With HSE06 hybrid DFT, we obtain for a Zn dopant on an In site complexed with a N dopant on an O site (Zn<sub>In</sub>–N<sub>O</sub>) in c-In<sub>2</sub>O<sub>3</sub> (charge +2, spin 1, on the In site with 6 O at a mean 2.19 Å, about C1 symmetry, nucleus: In with 5 O at 2.10 to 2.17 Å, 2.64 Å from the atom with the most spin) (remark: the isotropic part lacks core polarization) a Fermi contact hyperfine parameter a of ¹¹⁵In of -8.67 MHz and an axial component of the ¹¹⁵In hyperfine tensor, (A∥ − a<sub>iso</sub>)/2 of 5.09 MHz.